Simulation summary

Compound & Space group & System & Method & Change in volume [%] \\
\hline
rhombohedral InBN$_2$ & R32, no. 155 & 12 GPa & rev-vdW-DF2 & -14.04 \\
rhombohedral ordered Ta$_{0.4}$Nb$_{0.6}$N & R$\bar{3}$m, no. 166 & 10 GPa & DFT-r2SCAN & -2.837 \\
rhombohedral La$_2$PbHfO$_6$ & R$\bar{3}$, no. 148 & 8 GPa & DFT-PBE & -7.748 \\
BaPbHf2O6 & P4/mmm & at 2.5 GPa & DFT-PBEsol & -1.395 \\
tetragonal ScZnTlC$_2$ & P$\bar{4}$m2, no. 115 & 20 GPa & DFT-PBE & -18.65 \\
rhombohedral YbZnS$_2$ & R$\bar{3}$m, no. 166 & 2 GPa & DFT-PBE & -2.521 \\
tetragonal Sr$_2$HfSnO$_6$ & P4/mmm, no. 123 & 4 GPa & DFT-PBE & -2.430 \\
trigonal ordered WS$_{1.5}$Se$_{0.5}$ & P3m1, no. 156 & 4.5 GPa & PBE+D3(BJ) & -6.161 \\